First-principles data

Q: What does rev-vdW-DF2 give for MoOCl₄ adsorbed on a silicon-terminated Mo₃Si(110) slab precovered with 5.2 iodine atoms per nm² (1.35 nm² surface supercell)?
A: The shortest bond from adsorbate Cl to surface Mo is 2.46 Å, the shortest bond from adsorbate O to surface Si is 1.72 Å, the longest Mo-Cl bond length within the adsorbate is 2.54 Å and the Mo-O bond length within the adsorbate is 1.84 Å.